Calculated properties

Calculations on an H atom (of a hydroxyl; nearest O at 0.967 and 2.19 Å; its O has Zn at 2.02 Å (which has 4 O), Zn at 2.11 Å (5 O), Ga at 2.23 Å (4 O)) at interstitial H (charge -1; as a hydroxyl; nearest metals Ga at 2.5 Å, Zn at 2.5 Å, Zn at 2.5 Å, Ga at 3.0 Å and Ga at 3.0 Å) in amorphous gallium-zinc oxide (2:1 Ga:Zn) with LAK on r2SCAN geometries (remark: such values missed their lab check, which had only other elements; a learned potential made the glass; metals trap two of the electrons; includes a lasting rearrangement of the glass) yield a ²H NMR quadrupolar coupling parameter C_Q of 0.299 MHz and an asymmetry parameter of the nuclear quadrupole interaction of 0.05.
Calculations on an H atom (of a hydroxyl; nearest O at 0.989 and 1.70 Å; its O has Ga at 1.87 Å (which has 4 O), In at 2.19 Å (6 O)) at interstitial H (charge -1; as a hydroxyl; nearest metals Ga at 2.5 Å, In at 2.7 Å, In at 2.8 Å, In at 3.0 Å and Ga at 3.0 Å) in a-In–Ga–Zn–O with cation ratio In:Ga:Zn = 2:3:1 with HSE06 on r2SCAN geometries (remark: such values missed their lab check, which had only other elements; a learned potential made the glass; it may ionize in a larger cell; metals trap two of the electrons, and in HSE06 such forms are almost never as stable as charge +1) yield a ²H NMR quadrupolar coupling parameter C_Q of 0.216 MHz and an asymmetry parameter of the nuclear quadrupole interaction of 0.06.
Calculations on an H atom (neighbours In at 1.86 Å (which has 4 O), In at 2.02 Å (5 O); nearest O at 2.47 and 2.57 Å) at interstitial H (charge -1; as H on metal; nearest metals In at 1.9 Å, In at 2.0 Å, In at 2.7 Å, In at 2.9 Å and In at 3.5 Å) in a-In–Ga–Zn–O with cation ratio In:Ga:Zn = 4:1:1 with LAK on r2SCAN geometries (remark: such values missed their lab check, which had only other elements; a learned potential made the glass; usually not the lowest form at this charge) yield a ²H NMR quadrupolar coupling parameter C_Q of 0.038 MHz and an asymmetry parameter of the nuclear quadrupole interaction of 0.82.
With r2SCAN meta-GGA, we obtain for an H atom (neighbours In at 1.76 Å (which has 4 O); nearest O at 2.73 and 2.87 Å) at an O vacancy holding one H (charge -1; as H on metal; the missing O was bonded to 1 In, 1 Ga and 2 Zn; nearest metals Ga at 1.7 Å, Zn at 1.9 Å, Zn at 1.9 Å, In at 2.6 Å and Ga at 3.2 Å) in a-In–Ga–Zn–O with cation ratio In:Ga:Zn = 4:2:3 (remark: such values missed their lab check, which had only other elements; a learned potential made the glass; metals trap two of the electrons, and in HSE06 such forms are almost never as stable as charge +1) a ²H NMR quadrupolar coupling parameter C_Q of 0.058 MHz and an asymmetry parameter of the nuclear quadrupole interaction of 0.12.
With r2SCAN meta-GGA, we obtain for an H atom (neighbours Ga at 1.60 Å (which has 3 O), Zn at 1.96 Å (3 O); nearest O at 2.67 and 2.73 Å) at an O vacancy holding one H (charge -1; as H on metal; the missing O was bonded to 1 In, 1 Ga and 1 Zn; nearest metals Ga at 1.8 Å, Zn at 2.1 Å, In at 2.6 Å, Zn at 3.0 Å and Ga at 3.2 Å) in amorphous In-Ga-Zn oxide (In:Ga:Zn = 1:2:1) (remark: such values missed their lab check, which had only other elements; a learned potential made the glass; it may ionize in a larger cell; metals trap two of the electrons, and in HSE06 such forms are almost never as stable as charge +1) a ²H NMR quadrupolar coupling parameter C_Q of 0.076 MHz and an asymmetry parameter of the nuclear quadrupole interaction of 0.11.
Calculations on an H atom (of a hydroxyl; nearest O at 0.977 and 1.82 Å; its O has Ga at 1.88 Å (which has 5 O), Ga at 1.88 Å (5 O)) at interstitial H (charge -1; as a hydroxyl; nearest metals Ga at 2.4 Å, Ga at 2.4 Å, Ga at 2.5 Å, In at 2.6 Å and Ga at 3.1 Å) in amorphous indium-gallium oxide (1:2 In:Ga) with HSE06 on r2SCAN geometries (remark: such values missed their lab check, which had only other elements; a learned potential made the glass; metals trap two of the electrons, and in HSE06 such forms are almost never as stable as charge +1; includes a lasting rearrangement of the glass) yield a ²H NMR quadrupolar coupling parameter C_Q of 0.246 MHz and an asymmetry parameter of the nuclear quadrupole interaction of 0.12.
Calculations on an H atom (neighbours Zn at 1.56 Å (which has 3 O); nearest O at 2.61 and 2.67 Å) at interstitial H (charge -1; as H on metal; nearest metals Zn at 1.6 Å, Zn at 2.4 Å, Zn at 2.4 Å, Zn at 2.7 Å and Zn at 3.2 Å) in amorphous indium-zinc oxide (1:3 In:Zn) with r2SCAN meta-GGA (remark: such values missed their lab check, which had only other elements; a learned potential made the glass; usually not the lowest form at this charge; includes a lasting rearrangement of the glass) yield a ²H NMR quadrupolar coupling parameter C_Q of 0.071 MHz and an asymmetry parameter of the nuclear quadrupole interaction of 0.05.
With r2SCAN meta-GGA, we obtain for an H atom (of a hydroxyl; nearest O at 1.000 and 1.53 Å; its O has Ga at 1.90 Å (which has 5 O), Ga at 2.04 Å (6 O)) at interstitial H (charge -1; as a hydroxyl; nearest metals Ga at 2.4 Å, Ga at 2.4 Å, Ga at 2.6 Å, Ga at 2.6 Å and Ga at 2.6 Å) in Ga2O3 in the amorphous state (remark: such values missed their lab check, which had only other elements; a learned potential made the glass; metals trap two of the electrons; includes a lasting rearrangement of the glass) a ²H NMR quadrupolar coupling parameter C_Q of 0.180 MHz and an asymmetry parameter of the nuclear quadrupole interaction of 0.03.
Calculations on an H atom (neighbours Ga at 1.60 Å (which has 3 O), Zn at 1.62 Å (3 O); nearest O at 2.53 and 2.55 Å) at an O vacancy holding one H (charge +1; as H on metal; the missing O was bonded to 1 In, 1 Ga and 2 Zn; nearest metals Ga at 1.9 Å, Zn at 2.3 Å, In at 2.5 Å, Zn at 2.6 Å and Ga at 3.2 Å) in amorphous In-Ga-Zn oxide (In:Ga:Zn = 3:2:1) with HSE06 on r2SCAN geometries (remark: such values missed their lab check, which had only other elements; a learned potential made the glass; includes a lasting rearrangement of the glass) yield a ²H NMR quadrupolar coupling parameter C_Q of 0.091 MHz and an asymmetry parameter of the nuclear quadrupole interaction of 0.44.
With r2SCAN meta-GGA, we obtain for an H atom (of a hydroxyl; nearest O at 1.023 and 3.11 Å; its O has Zn at 1.95 Å (which has 4 O), Zn at 1.99 Å (4 O), Zn at 2.10 Å (4 O); H at 1.264 Å) at two interstitial H from a split H2 (charge 0; as one H on metal and a hydroxyl; the metals nearest to either H are In at 1.9 Å, Zn at 2.4 Å, Zn at 2.4 Å, Zn at 2.5 Å and Zn at 2.5 Å) in a-In–Ga–Zn–O with cation ratio In:Ga:Zn = 2:1:2 (remark: such values missed their lab check, which had only other elements; a learned potential made the glass) a ²H NMR quadrupolar coupling parameter C_Q of 0.163 MHz and an asymmetry parameter of the nuclear quadrupole interaction of 0.05.
With HSE06 on r2SCAN geometries, we obtain for an H atom (neighbours In at 1.94 Å (which has 5 O), In at 1.99 Å (5 O); nearest O at 2.71 and 2.74 Å) at an O vacancy holding two H (charge 0; as two H on metals; the missing O was bonded to 4 In; nearest metals In at 2.1 Å, In at 2.2 Å, In at 2.4 Å, In at 2.6 Å and In at 3.8 Å) in a-In–Ga–Zn–O with cation ratio In:Ga:Zn = 3:1:1 (remark: such values missed their lab check, which had only other elements; a learned potential made the glass; the structure isn't a minimum in HSE06) a ²H NMR quadrupolar coupling parameter C_Q of 0.052 MHz and an asymmetry parameter of the nuclear quadrupole interaction of 0.18.
Calculations on an H atom (neighbours Zn at 1.69 Å (which has 3 O), Zn at 1.74 Å (3 O); nearest O at 2.42 and 2.66 Å) at an O vacancy holding one H (charge -1; as H on metal; the missing O was bonded to 1 Ga and 3 Zn; nearest metals Ga at 1.6 Å, Zn at 1.7 Å, Zn at 2.1 Å, Zn at 2.2 Å and Zn at 3.0 Å) in amorphous Ga-Zn oxide (Ga:Zn = 1:5) with HSE06 on r2SCAN geometries (remark: such values missed their lab check, which had only other elements; a learned potential made the glass; it may ionize in a larger cell; metals trap two of the electrons, and in HSE06 such forms are almost never as stable as charge +1) yield a ²H NMR quadrupolar coupling parameter C_Q of 0.053 MHz and an asymmetry parameter of the nuclear quadrupole interaction of 0.24.
With LAK on r2SCAN geometries, we obtain for an H atom (neighbours In at 1.73 Å (which has 4 O); nearest O at 2.69 and 2.83 Å) at an O vacancy holding two H (charge 0; as two H on metals; the missing O was bonded to 3 In and 1 Ga; nearest metals Ga at 1.8 Å, In at 2.3 Å, In at 2.4 Å, In at 2.5 Å and In at 3.6 Å) in a-In–Ga–Zn–O with cation ratio In:Ga:Zn = 10:1:1 (remark: such values missed their lab check, which had only other elements; a learned potential made the glass; includes a lasting rearrangement of the glass) a ²H NMR quadrupolar coupling parameter C_Q of 0.062 MHz and an asymmetry parameter of the nuclear quadrupole interaction of 0.02.
Calculations on an H atom (neighbours Zn at 1.65 Å (which has 3 O), Zn at 1.89 Å (4 O); nearest O at 2.58 and 2.71 Å) at an O vacancy holding one H (charge -1; as H on metal; the missing O was bonded to 2 Ga and 2 Zn; nearest metals Ga at 1.6 Å, Zn at 1.7 Å, Zn at 2.0 Å, Ga at 2.5 Å and Zn at 3.4 Å) in amorphous InGaZnO4 (cooled at 3 K/ps) with r2SCAN meta-GGA (remark: such values missed their lab check, which had only other elements; a learned potential made the glass; it may ionize in a larger cell; metals trap two of the electrons, and in HSE06 such forms are almost never as stable as charge +1) yield a ²H NMR quadrupolar coupling parameter C_Q of 0.064 MHz and an asymmetry parameter of the nuclear quadrupole interaction of 0.12.
Calculations on an H atom (of a hydroxyl; nearest O at 0.984 and 1.71 Å; its O has Zn at 2.07 Å (which has 5 O), In at 2.25 Å (4 O), In at 2.27 Å (6 O)) at an O vacancy holding two H (charge +2; as one H on metal and a hydroxyl; the missing O was bonded to 2 In and 2 Zn; nearest metals In at 1.9 Å, Zn at 2.1 Å, Zn at 2.2 Å, Ga at 3.1 Å and In at 3.2 Å) in a-In–Ga–Zn–O with cation ratio In:Ga:Zn = 1:1:4 with LAK on r2SCAN geometries (remark: such values missed their lab check, which had only other elements; a learned potential made the glass) yield a ²H NMR quadrupolar coupling parameter C_Q of 0.228 MHz and an asymmetry parameter of the nuclear quadrupole interaction of 0.06.
With r2SCAN meta-GGA, we obtain for an H atom (neighbours Ga at 1.57 Å (which has 4 O); nearest O at 2.43 and 2.43 Å) at interstitial H (charge -1; as H on metal; nearest metals Ga at 1.6 Å, Ga at 2.3 Å, Ga at 2.4 Å, Ga at 2.8 Å and Ga at 3.0 Å) in amorphous indium-gallium oxide (1:5 In:Ga) (remark: such values missed their lab check, which had only other elements; a learned potential made the glass; usually not the lowest form at this charge) a ²H NMR quadrupolar coupling parameter C_Q of 0.068 MHz and an asymmetry parameter of the nuclear quadrupole interaction of 0.30.
Calculations on an H atom (neighbours Ga at 1.55 Å (which has 3 O), In at 2.41 Å (5 O); nearest O at 2.61 and 2.65 Å) at an O vacancy holding two H (charge 0; as two H on metals; the missing O was bonded to 2 In and 2 Ga; nearest metals Ga at 1.8 Å, In at 2.3 Å, Ga at 2.5 Å, In at 2.6 Å and Ga at 3.5 Å) in amorphous indium-gallium oxide (3:1 In:Ga) with LAK on r2SCAN geometries (remark: such values missed their lab check, which had only other elements; a learned potential made the glass) yield a ²H NMR quadrupolar coupling parameter C_Q of 0.084 MHz and an asymmetry parameter of the nuclear quadrupole interaction of 0.13.
Calculations on an H atom (of a hydroxyl; nearest O at 0.965 and 2.16 Å; its O has In at 2.08 Å (which has 5 O), Ga at 2.13 Å (5 O), In at 2.36 Å (6 O)) at interstitial H (charge -1; as a hydroxyl; nearest metals Ga at 2.5 Å, Ga at 2.7 Å, In at 2.7 Å, In at 2.7 Å and Zn at 2.8 Å) in amorphous In-Ga-Zn oxide (In:Ga:Zn = 1:4:1) with LAK on r2SCAN geometries (remark: such values missed their lab check, which had only other elements; a learned potential made the glass; metals trap two of the electrons, and in HSE06 such forms are almost never as stable as charge +1; includes a lasting rearrangement of the glass) yield a ²H NMR quadrupolar coupling parameter C_Q of 0.297 MHz and an asymmetry parameter of the nuclear quadrupole interaction of 0.03.
Calculations on an H atom (neighbours Ga at 1.56 Å (which has 3 O), Zn at 1.96 Å (4 O), Zn at 2.07 Å (5 O); nearest O at 2.53 and 2.56 Å) at an O vacancy holding two H (charge +2; as one H on metal and a hydroxyl; the missing O was bonded to 2 Ga and 2 Zn; nearest metals Zn at 1.5 Å, Ga at 1.9 Å, Zn at 2.2 Å, Ga at 2.3 Å and Ga at 3.3 Å) in a-In–Ga–Zn–O with cation ratio In:Ga:Zn = 1:3:2 with r2SCAN meta-GGA (remark: such values missed their lab check, which had only other elements; a learned potential made the glass) yield a ²H NMR quadrupolar coupling parameter C_Q of 0.081 MHz and an asymmetry parameter of the nuclear quadrupole interaction of 0.29.
With HSE06 on r2SCAN geometries, we obtain for an H atom (of a hydroxyl; nearest O at 0.972 and 1.89 Å; its O has Ga at 1.97 Å (which has 4 O), Ga at 2.22 Å (5 O), Zn at 2.22 Å (5 O)) at interstitial H (charge -1; as a hydroxyl; nearest metals Ga at 2.2 Å, Zn at 2.5 Å, Ga at 2.5 Å, Ga at 2.7 Å and Ga at 3.1 Å) in amorphous gallium-zinc oxide (5:1 Ga:Zn) (remark: such values missed their lab check, which had only other elements; a learned potential made the glass; metals trap two of the electrons; includes a lasting rearrangement of the glass) a ²H NMR quadrupolar coupling parameter C_Q of 0.271 MHz and an asymmetry parameter of the nuclear quadrupole interaction of 0.06.
With HSE06 on r2SCAN geometries, we obtain for an H atom (of a hydroxyl; nearest O at 1.032 and 1.50 Å; its O has In at 2.18 Å (which has 5 O), In at 2.26 Å (6 O), In at 2.26 Å (6 O)) at interstitial H (charge +1; as a hydroxyl; nearest metals In at 2.4 Å, Zn at 2.5 Å, In at 2.6 Å, In at 2.7 Å and In at 3.0 Å) in amorphous In-Ga-Zn oxide (In:Ga:Zn = 5:1:6) (remark: such values missed their lab check, which had only other elements; a learned potential made the glass) a ²H NMR quadrupolar coupling parameter C_Q of 0.128 MHz and an asymmetry parameter of the nuclear quadrupole interaction of 0.14.
With r2SCAN meta-GGA, we obtain for an H atom (of a hydroxyl; nearest O at 0.994 and 1.79 Å; its O has Zn at 2.07 Å (which has 4 O), In at 2.14 Å (5 O)) at interstitial H (charge -1; as a hydroxyl; nearest metals Zn at 2.5 Å, In at 2.6 Å, In at 2.9 Å, In at 2.9 Å and In at 3.0 Å) in amorphous indium-zinc oxide (5:1 In:Zn) (remark: such values missed their lab check, which had only other elements; a learned potential made the glass; it may ionize in a larger cell; metals trap two of the electrons, and in HSE06 such forms are almost never as stable as charge +1) a ²H NMR quadrupolar coupling parameter C_Q of 0.210 MHz and an asymmetry parameter of the nuclear quadrupole interaction of 0.08.
With LAK on r2SCAN geometries, we obtain for an H atom (neighbours Zn at 1.66 Å (which has 3 O), Zn at 1.78 Å (4 O); nearest O at 2.53 and 2.67 Å) at an O vacancy holding one H (charge +1; as H on metal; the missing O was bonded to 4 Zn; nearest metals Zn at 1.7 Å, Zn at 2.0 Å, Zn at 2.2 Å, Zn at 2.7 Å and Zn at 3.2 Å) in amorphous gallium-zinc oxide (1:2 Ga:Zn) (remark: such values missed their lab check, which had only other elements; a learned potential made the glass) a ²H NMR quadrupolar coupling parameter C_Q of 0.054 MHz and an asymmetry parameter of the nuclear quadrupole interaction of 0.36.
With HSE06 on r2SCAN geometries, we obtain for an H atom (of a hydroxyl; nearest O at 0.999 and 1.61 Å; its O has Zn at 1.99 Å (which has 4 O), Zn at 2.04 Å (4 O), Zn at 2.07 Å (5 O)) at interstitial H (charge +1; as a hydroxyl; nearest metals Zn at 2.3 Å, Zn at 2.4 Å, Zn at 2.6 Å, Zn at 2.7 Å and Zn at 2.8 Å) in amorphous In-Zn oxide (In:Zn = 1:5) (remark: such values missed their lab check, which had only other elements; a learned potential made the glass; includes a lasting rearrangement of the glass) a ²H NMR quadrupolar coupling parameter C_Q of 0.190 MHz and an asymmetry parameter of the nuclear quadrupole interaction of 0.03.
Calculations on an H atom (neighbours Zn at 1.76 Å (which has 4 O), Zn at 1.77 Å (4 O); nearest O at 2.50 and 2.52 Å) at interstitial H (charge -1; as H on metal; nearest metals Zn at 1.8 Å, Zn at 1.8 Å, Zn at 2.5 Å, Zn at 2.7 Å and In at 3.0 Å) in a-In–Ga–Zn–O with cation ratio In:Ga:Zn = 1:1:2 with r2SCAN meta-GGA (remark: such values missed their lab check, which had only other elements; a learned potential made the glass; usually not the lowest form at this charge) yield a ²H NMR quadrupolar coupling parameter C_Q of -0.031 MHz and an asymmetry parameter of the nuclear quadrupole interaction of 0.77.
Calculations on an H atom (of a hydroxyl; nearest O at 0.990 and 1.66 Å; its O has Ga at 1.98 Å (which has 5 O), In at 2.03 Å (4 O)) at interstitial H (charge +1; as a hydroxyl; nearest metals In at 2.4 Å, Ga at 2.4 Å, Ga at 2.5 Å, In at 2.6 Å and In at 3.8 Å) in amorphous indium-gallium oxide (1:1 In:Ga) with LAK on r2SCAN geometries (remark: such values missed their lab check, which had only other elements; a learned potential made the glass) yield a ²H NMR quadrupolar coupling parameter C_Q of 0.208 MHz and an asymmetry parameter of the nuclear quadrupole interaction of 0.09.
With r2SCAN meta-GGA, we obtain for an H atom (of a hydroxyl; nearest O at 1.002 and 1.67 Å; its O has Zn at 2.09 Å (which has 5 O), In at 2.13 Å (5 O), In at 2.49 Å (5 O)) at interstitial H (charge -1; as a hydroxyl; nearest metals Zn at 2.3 Å, Zn at 2.4 Å, In at 2.5 Å, Zn at 2.7 Å and Ga at 2.8 Å) in amorphous In-Ga-Zn oxide (In:Ga:Zn = 5:1:3) (remark: such values missed their lab check, which had only other elements; a learned potential made the glass; the structure isn't a minimum in HSE06; it may ionize in a larger cell; metals trap two of the electrons, and in HSE06 such forms are almost never as stable as charge +1; includes a lasting rearrangement of the glass) a ²H NMR quadrupolar coupling parameter C_Q of 0.186 MHz and an asymmetry parameter of the nuclear quadrupole interaction of 0.10.
Calculations on an H atom (neighbours In at 1.99 Å (which has 5 O), In at 2.06 Å (5 O); nearest O at 2.58 and 2.63 Å) at interstitial H (charge -1; as H on metal; nearest metals In at 2.0 Å, In at 2.1 Å, In at 2.8 Å, In at 3.0 Å and Zn at 3.0 Å) in amorphous indium-zinc oxide (2:1 In:Zn) with HSE06 on r2SCAN geometries (remark: such values missed their lab check, which had only other elements; a learned potential made the glass; usually not the lowest form at this charge; includes a lasting rearrangement of the glass) yield a ²H NMR quadrupolar coupling parameter C_Q of 0.046 MHz and an asymmetry parameter of the nuclear quadrupole interaction of 0.06.
With r2SCAN meta-GGA, we obtain for an H atom (neighbours Zn at 1.78 Å (which has 3 O), In at 1.86 Å (3 O); nearest O at 2.53 and 2.60 Å) at an O vacancy with two H 4.1 and 4.2 Å away (charge 0; as two H on metals; the missing O was bonded to 4 In; the metals nearest to the vacant site are In at 2.3 Å, In at 2.6 Å, In at 2.6 Å, In at 2.8 Å and Zn at 3.0 Å) in amorphous In-Zn oxide (In:Zn = 1:2) (remark: such values missed their lab check, which had only other elements; a learned potential made the glass) a ²H NMR quadrupolar coupling parameter C_Q of 0.043 MHz and an asymmetry parameter of the nuclear quadrupole interaction of 0.76.
With r2SCAN meta-GGA, we obtain for an H atom (neighbours Ga at 1.66 Å (which has 3 O), Zn at 1.71 Å (2 O); nearest O at 2.83 and 2.92 Å) at an O vacancy holding one H (charge +1; as H on metal; the missing O was bonded to 2 Ga and 1 Zn; nearest metals Ga at 1.8 Å, Zn at 2.0 Å, Ga at 2.8 Å, Ga at 3.5 Å and Ga at 3.6 Å) in amorphous gallium-zinc oxide (1:1 Ga:Zn) (remark: such values missed their lab check, which had only other elements; a learned potential made the glass) a ²H NMR quadrupolar coupling parameter C_Q of 0.083 MHz and an asymmetry parameter of the nuclear quadrupole interaction of 0.17.
Calculations on an H atom (neighbours Zn at 1.62 Å (which has 3 O), Zn at 1.86 Å (4 O); nearest O at 2.32 and 2.71 Å) at an O vacancy with one H 3.6 Å away (charge -1; as H on metal; the missing O was bonded to 4 Zn; the metals nearest to the vacant site are Zn at 1.6 Å, In at 1.6 Å, Zn at 1.9 Å, Zn at 3.3 Å and Zn at 3.5 Å) in amorphous In-Ga-Zn oxide (In:Ga:Zn = 1:3:6) with LAK on r2SCAN geometries (remark: such values missed their lab check, which had only other elements; a learned potential made the glass; metals trap two of the electrons, and in HSE06 such forms are almost never as stable as charge +1) yield a ²H NMR quadrupolar coupling parameter C_Q of 0.064 MHz and an asymmetry parameter of the nuclear quadrupole interaction of 0.36.
Calculations on an H atom (of a hydroxyl; nearest O at 0.994 and 1.72 Å; its O has Ga at 1.87 Å (which has 5 O), In at 2.16 Å (6 O)) at interstitial H (charge -1; as a hydroxyl; nearest metals Ga at 2.4 Å, In at 2.6 Å, Ga at 2.8 Å, In at 3.0 Å and In at 3.1 Å) in amorphous indium-gallium oxide (2:1 In:Ga) with r2SCAN meta-GGA (remark: such values missed their lab check, which had only other elements; a learned potential made the glass; metals trap two of the electrons, and in HSE06 such forms are almost never as stable as charge +1) yield a ²H NMR quadrupolar coupling parameter C_Q of 0.206 MHz and an asymmetry parameter of the nuclear quadrupole interaction of 0.07.